First-principles data

According to GGA-PBEsol, YPt3 [Pm-3m] (on the lattice of YSn3) has an electronic DOS in a window of about ±0.2 eV centered on the Fermi energy of 1.079 states/eV per atom. At the HSE level, NbMnIn [P63/mmc] shows an electronic DOS in a window of about ±0.2 eV centered on the Fermi energy of 0.418 states/eV per atom and a highest spin moment of any atom of 3.964 μ_B. According to optB88-vdW, V<sub>3</sub>Cr<sub>3</sub>Ge<sub>2</sub> [#155] ((0001) in-plane biaxial strain of +0.8%) has an electronic DOS in a window of about ±0.2 eV centered on the Fermi energy of 0.523 states/eV per atom. According to r²SCAN, InPbTe<sub>2</sub> [#123] has an electronic DOS in a window of about ±0.2 eV centered on the Fermi energy of 0.377 states/eV per atom. According to r²SCAN, Pt<sub>2</sub>Pd<sub>3</sub>Si<sub>4</sub> [#156] (P = 10 GPa) has an electronic DOS in a window of about ±0.2 eV centered on the Fermi energy of 0.328 states/eV per atom. According to DFT-LDA, γ-TiAl [P4/mmm] (+3% shear strain between [110] and [001]) has an electronic DOS in a window of about ±0.2 eV centered on the Fermi energy of 0.920 states/eV per atom, an avg. Fermi velocity v<sub>F</sub> of 3.647 10⁵ m/s, an E<sub>strain</sub> of 5.390 meV/atom and a shear stress component of 3.747 GPa. At the GGA-PBEsol level, Co<sub>4</sub>Ni<sub>3</sub>Cu [#10] (under uniaxial strain of +1% in the [010] direction) shows an electronic DOS in a window of about ±0.2 eV centered on the Fermi energy of 1.080 states/eV per atom, a spin polarization P close to the Fermi level of -70.37 %, a highest spin moment of any atom of 1.687 μ_B, an E<sub>strain</sub> of 1.049 meV/atom and a uniaxial normal stress (compression negative) of 3.005 GPa. At the MGGAC level, Y<sub>2</sub>Co<sub>2</sub>CIn<sub>2</sub> [#12] (P = 5 GPa) shows an electronic DOS in a window of about ±0.2 eV centered on the Fermi energy of 0.563 states/eV per atom. According to DFT-LDA, LaNiO<sub>3</sub> [#74] has an electronic DOS in a window of about ±0.2 eV centered on the Fermi energy of 0.369 states/eV per atom. At the GGA-PBEsol level, WAg [Pm-3m] (at 3 GPa) shows an electronic DOS in a window of about ±0.2 eV centered on the Fermi energy of 1.218 states/eV per atom and an avg. Fermi velocity v<sub>F</sub> of 3.918 10⁵ m/s. At the PBEsol+SOC level, VReFe<sub>4</sub> [#216] shows an electronic DOS in a window of about ±0.2 eV centered on the Fermi energy of 1.578 states/eV per atom, a highest spin moment of any atom of 1.558 μ_B and a maximum absolute site-resolved orbital moment m<sub>orb</sub> of 0.101 μ_B. At the r²SCAN level, CoFe5 [Amm2] (+1.6% uniaxial strain along [100]) shows an electronic DOS in a window of about ±0.2 eV centered on the Fermi energy of 0.954 states/eV per atom, a spin polarization P close to the Fermi level of -74.61 % and a highest spin moment of any atom of 2.613 μ_B.